## ScZr₄N₅ (No. 87)
r2SCAN results
formation energy: -2.01 eV per atom

## ordered PtSe₀.₅S₀.₅ (No. 115)
r2SCAN results
calculated density: 10.34 g/cm^3
signed distance to the hull of all other phases (positive above): 23 meV atom⁻¹
crystal binding energy relative to isolated atoms: 4.66 eV per atom

## Ni7PtSi8 (P-1), (-111) surface, no spin
r2SCAN results
surface formation energy: 1.67 J/m^2

## Cu2MgIn2S5 (C2221), temperature: 300
Boltzmann equation in r2SCAN results
κl,avg at T = 300 K (r²SCAN): 5.9 W/(m K)
300 K lattice thermal conductivity (LTC) in the lowest-κ direction from r2SCAN Boltzmann transport calculations: 5.27 W/(m K)
ratio of maximum to minimum directional lattice thermal conductivity at 300 K from the Boltzmann transport equation with the r2SCAN functional: 1.20
average relative linewidth ⟨Γ/ω⟩ at 300 K from the r2SCAN phonon Boltzmann equation: 2.25 %
Wigner coherence term as a fraction of the total lattice thermal conductivity at 300 K (r2SCAN, Boltzmann transport): 3.59 %

## BaAg₄Ge₂ (No. 65)
r2SCAN with the coupling to phonons results
Sommerfeld coefficient γ (r2SCAN, SOC-corrected where applicable): 9.74 mJ/(mol K²)

## HfSe₅ (No. 63)
r2SCAN+rVV10 results
calculated density: 6.10 g/cm^3
signed distance to the hull of all other phases (positive above): 29 meV atom⁻¹
crystal binding energy relative to isolated atoms: 4.12 eV per atom
total density of states (TDOS) at EF: 0.00 per eV per atom

## ZnNiGe₂O₆ (No. 146)
r2SCAN+U results
shear modulus μ: 87 GPa
E-modulus: 229 GPa

## Zn3Al2 (R-3m)
r2SCAN results
shear modulus μ: 36 GPa
E-modulus: 94 GPa